{"formula": "SiBr₂I on tetragonal WSi₂(112) with Si termination", "xc": "rev-vdW-DF2", "minimum Si-Si bond length between adsorbate and surface [angstrom]": 2.34, "longest Br-Si bond length in the adsorbate [angstrom]": 2.25, "Si–I bond distance in the adsorbate [angstrom]": 2.48}
{"formula": "MnP-type NiSi", "case": "Ni-site Ag (AgNi)", "xc": "r2SCAN", "remark": "not checked against measurements", "algebraically smallest eigenvalue of P_ij, the elastic dipole tensor (positive if the crystal expands) [eV]": 9.0, "median of the three elastic dipole tensor eigenvalues (positive when the crystal tends to expand) [eV]": 11.0, "maximum eigenvalue of the elastic dipole tensor P_ij (positive = expansive) [eV]": 11.8}
{"formula": "Si₀.₅Ge₀.₅(100)-(2×1), with one F on each dimer atom", "case": "etch step (*Ge)GeF3 + H(g) → *Ge• + GeHF3(g) (H• breaking the last Ge-Ge back bond; once the site has reacted with 2 F2), 1.22 nm² slab cell", "xc": "RPBE//r2SCAN+rVV10", "remark": "not checked against measurements; one random arrangement of the alloy", "reaction energy at infinite separation of both reactants and products [eV]": -2.44}
{"formula": "atomic O adsorbed on β-Si₃N₄(0001) with 6.0 NH₂ and 6.0 NH per nm²", "case": "coverage 0.67 per nm², reacted: NOH2 (with NH2 from the surface, on Si)", "xc": "rev-vdW-DF2//r2SCAN+rVV10", "remark": "not checked against measurements; other products may be lower", "energy of reactive adsorption from the gas phase, negative for exothermic adsorption [eV]": -3.46}
{"formula": "gas-phase ion-pair dissociation e⁻ + BaCl₂ → BaCl⁺ + Cl⁻ + e⁻", "xc": "B2GP-PLYP-D3(BJ)//ωB97X-D3(BJ)", "remark": "not checked against measurements", "thermochemical threshold E_th(0 K) [eV]": 6.35}
{"formula": "gas-phase ion-pair formation e⁻ + AsH2(SiMe3) → AsH2⁻ + SiMe3⁺ + e⁻", "xc": "r2SCAN-D4//ωB97X-D3(BJ)", "remark": "not checked against measurements", "thermochemical threshold E_th(0 K) [eV]": 7.93}
{"formula": "BaIrIn₂", "sg": "#63", "case": "r2SCAN-optimized geometry with lattice parameters a < c < b", "xc": "LAK", "mean Fermi velocity v_F [×10⁵ m/s]": 5.74}
{"formula": "substitutional F at the O site in amorphous Ga₂O₃", "case": "in place of an O atom that had three Ga neighbors at 1.79, 1.86 and 1.98 Å, Fermi level at the bottom of the conduction band, with 1/2 F₂ and 1/2 O₂ as references", "xc": "HISS", "remark": "a learned potential made the glass; not checked against measurements; one site in one model", "formation energy at charge +1 [eV]": 0.73}
{"formula": "amorphous In2O3", "case": "O atom (bonded to 4 In at 2.09 to 2.31 Å) (the lower in coupling of 2 such), defect-free, quenched sample 3", "xc": "r2SCAN", "remark": "such values missed their lab check; a learned potential made the glass; the sign means little, as η is near 1", "¹⁷O quadrupolar coupling constant C_Q [MHz]": -3.82, "asymmetry parameter of the nuclear quadrupole interaction": 0.92}
{"formula": "SiO₂ over Si₃N₄ (model #2)", "case": "Si atom (bonded to 1 H at 1.43 Å and 3 N at 1.69 to 1.73 Å; 5.6 Å into the amorphous Si3N4 from the interface) in a stack", "xc": "PBEsol ΔSCF on HSE06 geometries", "remark": "atoms' shifts narrowly missed their lab check; one small model of the interface; the frozen core made Si's shifts 12% too large in test molecules", "core-level shift (CLS) of Si 2p from its mean binding energy at interior sites of the amorphous Si₃N₄ [eV]": -0.70, "Si 2p binding energy shift without final-state screening, measured from the average line inside the amorphous Si₃N₄ [eV]": -0.79, "total minus initial-state Si 2p core-level shift (both relative to the mean line inside the amorphous Si₃N₄) [eV]": 0.09}
{"formula": "diamond (C)", "case": "Cu at a substitutional site (CuC), charge -1, spin 1, about C2v symmetry, nucleus: C with 4 C at 1.53 to 1.55 Å, 3.86 Å from the atom with the most spin, mean of 4 alike", "xc": "HSE06", "smallest-magnitude principal component of the carbon-13 HFC tensor [MHz]": 7.10, "¹³C hyperfine principal value A_2 (intermediate in magnitude) [MHz]": 7.18, "largest-magnitude principal value of the ¹³C hyperfine tensor [MHz]": 10.5, "part of the ¹³C hyperfine constant a_iso due to core-electron spin polarization [MHz]": -0.89}
{"formula": "Ti(CH₃)Cl₃ + AlH₃ → TiHCl₃ + AlH₂(CH₃) (gas-phase ligand exchange)", "xc": "ωB97M-V//ωB97X-D3(BJ)", "remark": "not checked against measurements; a lower saddle may exist", "TS enthalpy at 298 K relative to separated reactants (singlet pathway, step 1 of 2) [kJ mol⁻¹]": 0.6}
{"formula": "gas-phase reaction MoOF3 → MoOF2 + F", "xc": "CCSD(T)//PBE0-D3(BJ)", "molar reaction enthalpy at 298 K [kJ mol⁻¹]": 440.4}
{"formula": "reaction AlH2(acac)* → AlH(acac)* + H* on Al-terminated θ-CuAl2(001)", "case": "acac: acetylacetonate", "xc": "harmonic transition-state theory on RPBE//rev-vdW-DF2", "remark": "the surface itself rearranges", "log10 of the forward rate constant in s⁻¹ at 200 °C": 6.3, "log10 of the forward rate constant in s⁻¹ at 300 °C": 7.5, "log10 of the forward rate constant in s⁻¹ at 400 °C": 8.4, "log10 of the backward rate constant in site⁻¹ s⁻¹ at 300 °C and unit coverages": 7.4}
{"formula": "gaseous MoCpH(CO)", "case": "name: carbonyl(cyclopentadienyl)hydridomolybdenum", "xc": "binary-encounter-Bethe (BEB) theory on Hartree-Fock orbitals with an ωB97M-V threshold", "remark": "not checked against measurements; Hartree-Fock's electronic state may differ from DFT's", "rate coefficient for ionization by electron impact (Maxwell–Boltzmann distribution, k_BT_e = 2 eV) [m³/s]": 1.4e-15, "rate coefficient for ionization by electron impact (Maxwell–Boltzmann distribution, k_BT_e = 3 eV) [m³/s]": 7.4e-15, "rate coefficient for ionization by electron impact (Maxwell–Boltzmann distribution, k_BT_e = 5 eV) [m³/s]": 3.6e-14, "rate coefficient for ionization by electron impact (Maxwell–Boltzmann distribution, k_BT_e = 10 eV) [m³/s]": 1.5e-13}
{"formula": "CoSi", "sg": "P213", "case": "free-standing 0.98 nm diameter [111] nanowire, 54 atoms per repeat, as Co27Si27", "xc": "RPBE on rescaled r2SCAN geometries", "remark": "partly reconstructed from the ideal cut", "density of states at the Fermi level [states/(eV atom)]": 0.523}
{"formula": "InP", "sg": "#216", "case": "ordered alloy with S substituting for 1 of 8 P atoms, charge-neutral In₈P₇S cell with F4̄3m symmetry", "xc": "RPBE", "lattice constant a_avg expressed for the parent unit cell [angstrom]": 6.064}
{"formula": "amorphous Al2O3 with 7.2 OH per nm²", "case": "C atom (in CH3; bonded to 3 H, and to O of the surface) of reacted CH2 (turned into CH3 (with H from the slab, on O)), coverage 0.90 per nm²", "xc": "r2SCAN ΔSCF on r2SCAN+rVV10 geometries", "remark": "one small patch, and a learned potential made the glass; the surface is metastable, as it has a lower form; other products may be lower", "carbon 1s ionisation energy referred to the adsorbate-free surface's vacuum level after calibration against a single measured line [eV]": 291.71}
{"formula": "gas-phase reaction PtI → Pt + I", "xc": "ωB97M-V//PBE0-D3(BJ)", "remark": "not checked against measurements; spin-orbit coupling is treated only roughly; a ground state's spin is unsure; the program warned about an electronic state", "bond dissociation enthalpy (BDE) at 298 K [kJ mol⁻¹]": 213.2, "Gibbs free energy change of the reaction at 298 K and 1 bar [kJ mol⁻¹]": 184, "Gibbs free energy change of the reaction at 500 K and 1 bar [kJ mol⁻¹]": 164, "Gibbs free energy change of the reaction at 700 K and 1 bar [kJ mol⁻¹]": 144}
{"formula": "TiN(111) with a complete O monolayer at the would-be N positions and 1/3 ML of H bound to O", "case": "C atom (in C6H19N2Si, which has no bond to the surface; bonded to 3 H and Si; C-Si 1.87 Å) of reacted SiMe2(NMe2)2 (turned into C6H19N2Si (with H from the slab, with no bond to the surface)), surface coverage 1.08 nm⁻²", "xc": "PBEsol ΔSCF on r2SCAN+rVV10 geometries", "remark": "not checked against measurements; an idealized termination; other products may be lower; a charge-transfer final state, so the main line may lie higher", "chemical shift of the carbon 1s binding energy relative to C with 3 H and one Si as neighbours in bis(dimethylamino)dimethylsilane vapour, with the surface's pre-adsorption work function added [eV]": 0.18}
{"formula": "an intermediate of the gas-phase ligand exchange NiCl2 + AlH3 → NiHCl + AlH2Cl", "case": "triplet, with both the old and the new bonds", "xc": "ωB97X-D3(BJ)", "fragment spin population of reactant 1": 1.80}
{"formula": "amorphous mixed oxide of indium, gallium and zinc in the atomic proportions 1:1:4", "case": "O atom (bonded to 3 In and 2 Zn; to 3 In and 1 Zn without the defect; 3.17 Å from the defect) at an O vacancy holding one H (charge -1; as H on metal; the missing O was bonded to 1 In and 2 Zn; nearest metals Zn at 1.9 Å, Zn at 1.9 Å, In at 2.5 Å, Zn at 3.0 Å and Ga at 3.1 Å)", "xc": "r2SCAN", "remark": "such values missed their lab check; a learned potential made the glass; metals trap two of the electrons, and in HSE06 such forms are almost never as stable as charge +1; includes a lasting rearrangement of the glass", "¹⁷O quadrupolar coupling constant C_Q [MHz]": -1.09, "asymmetry parameter of the nuclear quadrupole interaction": 0.79}
{"formula": "silicon monovacancy near the interface of Si₃N₄ with the (001) face of silicon", "case": "in the silicon, 3.8 Å away from interface 1", "xc": "TASK", "remark": "one site in one model; one charge is only metastable; the defect moves or rebonds away from this site; includes a wider rearrangement of the stack; the same calculation in HSE06 missed its lab check", "+2/0 trap level above the silicon valence band edge [eV]": -0.08}
{"formula": "an adlayer of atomic C on Si-terminated CoSi2(111)", "case": "1.12 nm² cell", "xc": "rev-vdW-DF2", "remark": "not checked against measurements; the surface itself rearranges; at best metastable in rev-vdW-DF2; may be far too high, as forms that rebuild the surface were set aside", "average formation energy per adsorbate with respect to CH₄ and H₂ gases, 11.7 adsorbates/nm² [eV]": 2.49}